First-principles data

- rearranged form of amorphous Si3N4 with F and NH, one impact of a neutral 50 eV Ar atom, incident at 30° from the normal, on a line that passes 1.59 Å from H 1.0 Å below the top and 1.66 Å from N 1.8 Å below the top, slab at 0 K, at the moment of the greatest force on the projectile: r2SCAN molecular dynamics (remark: the slab is thin for this impact; one trajectory, not a mean; a learned potential made the glass) projectile depth d below the host's uppermost atom (d < 0 above it) 1.31 Å